Computed values

Crystal  Space group  Functional  Least direct gap by evGW0 [eV]
Ba$_4$Y$_3$F$_{17}$ (barium yttrium fluoride)  P1  evGW0 from r2SCAN  11.47
AlSiP  P3m1  evGW0 from r2SCAN  2.94